DFT results

Q: What does DFT-HSE06 give for polar orthorhombic (Pca21) ZrO2 with Ca on 6.25% of the cation sites and Mo on 6.25% of the cation sites (stress-free, one quasi-random Zr28Ca2Mo2O64 cell, single domain, axis 1 the long one and 3 along the polarization as counted from fluorite) (remark: not checked against measurements; uncertain, as one strain is very soft)?
A: The piezoelectric constant d33 is -3.4 pm/V, the piezoelectric constant d31 is -13.3 pm/V, the piezoelectric constant d32 is -4.4 pm/V, the piezoelectric constant d15 is -9.3 pm/V and the piezoelectric constant d24 is 8.7 pm/V.

Task: estimate the r2SCAN ΔSCF on r2SCAN+rVV10 geometries result for a surface Zn atom (bonded to 3 O, and to Cl of the adsorbate; level with the adsorbate-free surface's top heavy atom; Zn-O 1.89 to 2.00 Å, Zn-adsorbate Cl 2.46 Å) beside reacted HCl (split into Cl (on Zn) and H (on O)) on wurtzite (B4) ZnO with a bare (10-10) surface (areal coverage of 0.75 per square nanometer) (remark: its lab check passed, but had no case like this; its calibration, in a metal, may not carry over; other products may be lower).
Answer: core-level Zn 2p3/2 binding energy (from the vacuum level of the adsorbate-free surface, calibrated to one measured line) 1026.46 eV

Task: estimate the r2SCAN+rVV10 on rescaled PBEsol geometries result for adsorbed atomic H on the (111) surface of Ir [Fm-3m] (unreconstructed, with the B step (close-packed, with a triangular microfacet), on the vicinal (332) surface with terraces 12.5 Å wide, one H per 8.1 Å of step, with H in the terrace's middle, in an hcp hollow, bonded to 3 Ir of the terrace) (remark: not checked against measurements).
Answer: energy relative to its best terrace site 0.13 eV

Task: estimate the RPBE//r2SCAN+rVV10 result for the etch step (*O)2SiF2 + HF(g) + H2O(g) → (*O)SiF3 + *OH + H2O(g) (HF breaking the Si-O back bond, with H2O as the proton's relay; once the site has reacted with 1 HF) on a-SiO2 surface, OH coverage 4.1 nm⁻² (initial bond lengths at one Si site: Si–F 1.57 and 1.58 Å, Si–O 1.59 and 1.61 Å, cell area 1.45 nm²) (remark: r2SCAN+rVV10 missed its lab check on barriers; one patch of a glass that a learned potential made; one site of one small amorphous model; the surface is metastable, as it has a lower form).
Answer: activation barrier (from the adsorbed state) 0.93 eV, transition-state energy (relative to the separated reactants) 0.15 eV and reverse barrier (from the adsorbed products) 0.68 eV

Task: estimate the r2SCAN on r2SCAN+rVV10 geometries result for a C atom (bonded to H and 2 C, and to Pd of the surface) of intact adsorbed Ru(EtCp)2 on bare Pd(111) (coverage 0.95 per nm²) (remark: partly dissociated, with a bond stretched by over 18%).
Answer: Bader charge of C (ground state) -0.07 e, Bader charge of C (with the core hole, counting its charge) -1.11 e and adsorbate's gain of Bader electrons with the core hole (which overstates the charge transfer) 0.94

Task: estimate the DFT-r2SCAN result for MgZnO2 (Pmc21) with Sn replacing 12.5% of the Zn atoms, i.e. 2.6×10²¹ Sn atoms per cm³ (long-range-ordered alloy, regularly spaced neutral dopants, constrained to the pristine r2SCAN cell, no SO coupling) (remark: not checked against measurements).
Answer: theoretical band gap of the undoped host 2.657 eV

Task: estimate the RPBE//r2SCAN+rVV10 result for the reaction Hf* + F* + H2(g) → HfH* + HF(g) at a top Hf atom (originally bonded to 6 F; already out on the surface, 6.3 Å from its lattice site) on fluorinated monoclinic HfO2(-111), with 18.3 F per nm² (in a rebuilt form of the surface, 1.31 nm² cell) (remark: not checked against measurements; the surface has many rebuilt forms, and lower ones may exist; the surface is metastable, as it has a lower form).
Answer: reaction energy of the ligand's uptake 2.81 eV

Q: What does transition-state theory on HSE06-D3(BJ)//r2SCAN+rVV10 give for the reaction GeH3CH3(g) → GeH2CH3* + H* (dissociative adsorption; GeH2CH3 goes to the Ge rest atom and H to the Ge adatom) at an adatom and the nearest rest atom (bare Ge and bare Ge) on clean Ge(111) 2×2 surface with Ge adatoms (1.66 nm² supercell) (remark: r2SCAN+rVV10 missed its lab check on barriers; a lower path may exist)?
A: The log10 of the rate of crossing the barrier in s⁻¹ (from the gas at 1 Torr, per free site, 300 °C) is -1.7, the log10 of the rate of crossing the barrier in s⁻¹ (from the gas at 1 Torr, per free site, 400 °C) is -1.3, the log10 of the rate of crossing the barrier in s⁻¹ (from the gas at 1 Torr, per free site, 500 °C) is -0.9, the log10 of the rate constant of crossing the barrier in s⁻¹ (from the adsorbed state, 300 °C) is 4.6, the log10 of the rate constant of crossing the barrier in s⁻¹ (from the adsorbed state, 400 °C) is 5.5 and the log10 of the rate constant of crossing the barrier in s⁻¹ (from the adsorbed state, 500 °C) is 6.2.

Q: What does r2SCAN on r2SCAN+rVV10 geometries give for a free-standing (001) slab of polar orthorhombic (Pca21) ZrO2 with 6 cation layers (polar axis [001], 1×2 slab with 2 OH⁻ added to the positively poled face and 2 H⁺ to the negatively poled face, 1 Zr replaced by Zn and 1 O removed per 53 Å² cell, Zn in the outermost cation layer of the negatively poled face) (remark: not checked against measurements; sensitive to the arrangement of H)?
A: The change on doping in the vacuum-level step (polarization's positive face minus polarization's negative face) is -0.91 eV.

Q: What does HSE06 on r2SCAN geometries give for an O atom (bonded to 3 In; 1.61 Å from the defect) at interstitial H (charge +1; as a hydroxyl; nearest metals In at 2.5 Å, In at 2.6 Å, In at 2.7 Å, In at 2.8 Å and In at 2.9 Å) in glassy In2O3 (remark: such values missed their lab check; a learned potential made the glass)?
A: The quadrupole coupling C_Q of ¹⁷O is 3.59 MHz.

Q: What does PBEsol + Kubo-Greenwood give for Ni54Al36N10 as a non-crystalline solid (quenched from the melt, spins initialised parallel, no thermal vibrations, 1/ρ = 1/ρ↑ + 1/ρ↓) (remark: this method missed its lab check on glasses; spin mixing could raise it; a learned potential made the glass)?
A: The residual resistivity is 146 μΩ cm.

Task: estimate the PBEsol ΔSCF on r2SCAN+rVV10 geometries result for a C atom (bonded to 3 H and N; one of 8 alike) of intact adsorbed Ti(NMe2)4 on pristine W(110) (areal coverage of 0.88 per square nanometer) (remark: not checked against measurements; at best metastable, as a reacted form is lower; the hole is probably overscreened in this small cell; a charge-transfer final state, so the main line may lie higher).
Answer: core-level C 1s binding-energy shift (relative to C bonded to 3 H and N in gaseous Ti(NMe2)4, a mean over 8 such atoms, after adding the adsorbate-free surface's work function) 0.22 eV